Compound & Symmetry & Case & Theory & Remark & ⁵⁷Fe hyperfine principal value of smallest magnitude [MHz] & ⁵⁷Fe hyperfine principal value of intermediate magnitude [MHz] & Largest-magnitude principal value of the ⁵⁷Fe hyperfine tensor [MHz] & Core-electron contribution to the iron-57 contact hyperfine constant [MHz] \\
\hline
Si & - & substitutional aluminum adjacent to interstitial iron ($\mathrm{Al_{Si}}$–$\mathrm{Fe_{i}}$), charge +1, spin 2, about Cs symmetry, nucleus: Fe with 1 Al at 2.45 Å and 9 Si at 2.47 to 2.90 Å, part of the defect and with the most spin & HSE06 & transition-metal guests' couplings missed their lab check; the orbital term is left out, and may be large & -9.42 & -9.92 & -19.7 & -26.1 \\
sinoite (Si$_2$N$_2$O) & - & iron-for-silicon substitution ($\mathrm{Fe_{Si}}$), charge -1, spin 5/2, about C1 symmetry, nucleus: Fe with 1 O at 1.82 Å and 3 N at 1.89 to 1.91 Å, part of the defect and with the most spin & HSE06 & transition-metal guests' couplings missed their lab check; the orbital term is left out, and may be large & -16.2 & -16.4 & -16.7 & -27.6 \\
alpha-quartz SiO$_2$ & P3$_2$21 & iron-for-silicon substitution ($\mathrm{Fe_{Si}}$), charge 0, spin 2, about C2 symmetry, nucleus: Fe with 4 O at 1.74 to 1.76 Å, part of the defect and with the most spin & HSE06 & transition-metal guests' couplings missed their lab check; the orbital term is left out, and may be large & -9.37 & -17.8 & -19.6 & -28.6 \\
monoclinic ZrO$_2$ & - & iron-for-zirconium substitution ($\mathrm{Fe_{Zr}}$), charge +1, spin 5/2, about C1 symmetry, nucleus: Fe with 6 O at 1.80 to 2.22 Å, part of the defect and with the most spin & HSE06 & transition-metal guests' couplings missed their lab check; the orbital term is left out, and may be large & -5.47 & -12.6 & -13.3 & -25.3 \\